DFT results

compound	symmetry	experimental value	theory	result
ε-NbN	-	NbN (hexagonal): formation enthalpy = -56.8 kcal/mol	DFT-PBE	formation energy per atom -0.94 eV atom⁻¹
B3 Be2 Os1	R3m, #160	-	DFT (r2SCAN)	formation energy per atom 0.11 eV atom⁻¹
Cu1 Hg1 Te2 Tl1	Pnma, #62	-	hybrid DFT (HSE06)	computed Eg 0.62 eV
Ag1 In1 P2 Se6	P-31c, #163	-	DFT-PBE	formation energy per atom -0.24 eV atom⁻¹